{"formula": "C16H10N4O4PbS2", "sg": "P2/c", "xc": "r²SCAN+rVV10", "theoretical band gap [eV]": 2.93}
{"formula": "La3AgFe4O12", "sg": "Pm, monoclinic", "xc": "HSE06 hybrid DFT", "theoretical band gap [eV]": 0.00}